Computed values

crystal	space group	functional	crystallographic density D_x [g/cm3]	E_hull (compound itself excluded from the hull) [meV/atom]	atomisation energy per atom [eV atom⁻¹]
SnGeSe2	Pmc21	r2SCAN+rVV10	5.73	21	3.57